Compound, Space group, Functional, Result, expt.
NbCo₃P₂, "Pm, No. 6", r2SCAN+rVV10, volumetric mass density 7.91 g/cm^3; energy relative to the most stable decomposition products 15 meV per atom; atomisation energy per atom 5.49 eV atom⁻¹; DOS(EF) 0.32 per eV per atom, -
AgInO(AsO₄), "Pnma, No. 62", r2SCAN+rVV10, total magnetic moment per atom 0.00 Bohr magnetons per atom, -
Ca₂Cu₂O₅, "C2/c, No. 15", DFT-r2SCAN, formation energy per atom -1.84 eV atom⁻¹, -
BiPO₄ (bismuth phosphate), "P2₁3, No. 198", DFT-r2SCAN, volumetric mass density 6.38 g/cm^3; energy relative to the most stable decomposition products 22 meV per atom; atomisation energy per atom 4.90 eV atom⁻¹, BiPO4 (P21/m): density = 6.323 g/cm³